a free-standing (-111) film of 5 cation layers cut from monoclinic (P21/c) ZrO2, with 2 × (O replaced by NH) on each face per 44 Å² cell by r2SCAN+rVV10 (remark: the same calculation in HSE06 missed its lab check; sensitive to the arrangement of H; the k-mesh can miss a band edge) → ionisation energy (from the bulk band edge, mean of both faces) 6.05 eV